Calculated properties

Compound	Space group	Theory	Real part of the dielectric constant at a wavelength of 633 nm	Imaginary part of the dielectric function at 633 nm
Ba-Pd-In-Bi compound Ba2Pd4InBi3	P-4m2, #115	r2SCAN+rVV10	-6.7	9.0
Sr2Pt6BSb	R-3m	r2SCAN meta-GGA	-6.8	18
Hf-Zr compound HfZr2	P-62m, #189	r2SCAN meta-GGA	-1.6	29
Pd-Cu-Au compound PdCu5Au4	P4/mmm, #123	r2SCAN meta-GGA	-11	10